Calculated properties

Formula & Functional & Energy from the start [eV] \\
\hline
Si: the Si(001) surface with 3 O and 1 H added, structure da7dd7 & PBEsol & -0.32 \\